Simulation summary

Within r²SCAN+rVV10, a 6-layer stack of H-MoTe2 in AbA BcB CaC AbA BcB CaC stacking (sites lettered from the bottom, anions in capitals) (remark: not checked against measurements) is found to have a fraction of the VBM probability density in layer 6 from the bottom of 23 %, a conduction band minimum at 0.60 of the way along Γ–K relative to the top vacuum level of -4.167 eV, a CBM weight on layer 1 from the bottom of 29 %, a CBM weight on layer 2 from the bottom of 40 %, a CBM weight on layer 3 from the bottom of 22 % and a CBM weight on layer 4 from the bottom of 7 %.

wurtzite AlN with Be on 8.33% of the cation sites and O on 8.33% of the anion sites (stress-free, one quasi-random Al44Be4N44O4 cell, single domain) was studied in r²SCAN+rVV10 (remark: not checked against measurements), where its stiffness coefficient C11 equals 368 GPa, its stiffness coefficient C12 equals 120 GPa, its stiffness coefficient C13 equals 98 GPa, its stiffness coefficient C33 equals 373 GPa and its stiffness coefficient C44 equals 117 GPa.

Within PBEsol ΔSCF on r²SCAN geometries, an arsenic-on-silicon substitution in 4H-carborundum (4H polytype, charge +1, on the Si site with 4 C at 1.88 to 1.89 Å, atom: Si with 4 C at 1.87 to 1.90 Å, 3.1 Å from the defect) (remark: such values missed their lab check; the frozen core may make Si's shifts 10 to 20% too large) is found to have a Si 2p core-level shift relative to the same site in the perfect crystal of 0.44 eV and a Si 2p binding energy minus its site-averaged value in the defect-free lattice of 0.42 eV.

a free pair of neutral helium and cesium atoms (projectile: He, target: Cs at rest, energy: lab frame, scattering: classical, potential: repulsive part, state: lowest found) was studied in scalar-relativistic r²SCAN (remark: not checked against measurements), where its nuclear stopping cross section at 103 eV equals 12.1 eV Å², its nuclear stopping cross section at 309 eV equals 17.7 eV Å², its nuclear stopping cross section at 1030 eV equals 22.9 eV Å² and its nuclear stopping cross section at 3090 eV equals 25.6 eV Å².